First-principles data

According to HISS, substitutional silicon on the carbon site in the vicinity of the polar-face 4H-SiC/SiO2 interface (within the 4H-SiC layer, 1.1 Å from its Si-polar (0001) face adjoining SiO2 at interface 1, site bonded to 4 Si) (remark: one site in one model; shallow levels aren't counted) has a trap charge state in equilibrium with EF at Ev of 4H-SiC of 2 e and a stable charge q for a Fermi energy at the 4H-SiC conduction-band edge of 0.00 e.